Computed values

According to SevenNet-0 (machine-learned potential), AgAuMn (I4mm) has a V/N of 17.0 Å3/atom. At the HISS level, B1 titanium monocarbide shows an electronic DOS in a window of about ±0.4 eV centered on the Fermi energy of 0.085 states/eV per atom. According to HISS+SOC, SnTi$_{2}$O$_{6}$ (10$\bar{1}$0) (P$\bar{3}$1m) (film thickness 13.0 Å) has an ionisation energy of 8.25 eV. At the DFT-PBEsol level, a (100) film of Pd4Au5 (about 8 Å thick ({110} on the underlying cubic axes), with Cu for the outermost Au) shows a workfunction of 4.81 eV. At the r2SCAN+rVV10 level, AlInSeS (Pnma) shows a theoretical density of 4.179 g/cm³, a mean nearest-neighbour (NN) spacing of 2.469 angstrom, a unit cell dimension a of 8.028 angstrom, a b of 3.749 angstrom, a length of lattice vector c of 13.35 angstrom and a ⟨d$_{NN}$⟩ for S of 2.315 angstrom. At the SevenNet-l3i5 (machine-learned potential) level, In-site Cd in InZnPd$_{2}$ (P4/mmm) (1 out of 8) shows a substitution energy E$_{sub}$ of 0.02 eV. At the DFT-PBEsol level, a neutral Pd vacancy (site 4 of 6) in Pd15AgSn4 (P4/mmm) (40-atom cell) shows an electronic DOS in a window of about ±0.4 eV centered on the Fermi energy of 0.650 states/eV per atom. According to DFT-PBEsol, IrNb$_{8}$ (Fmmm) has a calculated energy band gap of 0.00 eV. According to DFT-PBEsol, SnSc$_{2}$O$_{2}$ (100) (I4/mmm) (film thickness 7.1 Å) has an electronic DOS in a window of about ±0.2 eV centered on the Fermi energy of 0.266 states/eV per atom. According to DFT-PBEsol, Mn$_{2}$BaPAs (I4mm) has a transverse sound velocity v$_{t}$ of the polycrystalline aggregate of 2.766 km/s and a θ$_{D}$^el of 346.2 K. At the HSE06+D3 level, Bi$_{4}$STe$_{5}$ (Cm) shows a calculated energy band gap of 0.89 eV. According to DFT (r2SCAN), OsScGe (10$\bar{1}$0) (P$\bar{6}$2m) (film thickness 6.0 Å) has a specific surface energy of 2.29 J m⁻².